Simulation summary

| Formula | Space group | Case | Functional | Remark | Isotropic hyperfine coupling A_iso of the ⁷³Ge nucleus [MHz] | b(⁷³Ge) (hyperfine tensor with A∥ = a + 2b) [MHz] |
|---|---|---|---|---|---|---|
| zinc-blende SiGe | F-43m, cubic | Mnᵢ center, an ordered alloy, charge 0, spin 3/2, about C3v symmetry, nucleus: Ge with 4 Si at 2.38 to 2.40 Å, 4.9 Å from the atom with the most spin | DD-PBE0 on HSE06 geometries | the ground state is unsure; the isotropic part lacks core polarization | -3.94 | -0.51 |
| germanium (Ge) | - | Au_Ge center, at the measured lattice, charge -2, spin 1/2, about Cs symmetry, nucleus: Ge with 4 Ge at 2.43 to 2.46 Å, 6.12 Å from the atom with the most spin | PBEsol on HSE06 geometries | not a gapped ground state in this method; sensitive to the k-mesh; the isotropic part lacks core polarization | -6.93 | -0.72 |
| alpha-quartz germania | P3₁21, trigonal | Al_Ge center, charge +1, spin 1, about C2 symmetry, nucleus: Ge with 4 O at 1.73 to 1.76 Å, 4.02 Å from the atom with the most spin, mean of 2 alike | PBEsol on HSE06 geometries | the isotropic part lacks core polarization | 1.15 | -0.03 |
| α-aluminum oxide | R-3c, rhombohedral | nearest-neighbor Mg_Al–Ge_Al pair, charge +1, spin 1/2, about C1 symmetry, nucleus: Ge with 6 O at 1.86 to 1.95 Å, part of the defect, 4.0 Å from the atom with the most spin | r²SCAN on HSE06 geometries | HSE06, which gave the structure, may spread the hole too far; the isotropic part lacks core polarization | 0.05 | -0.03 |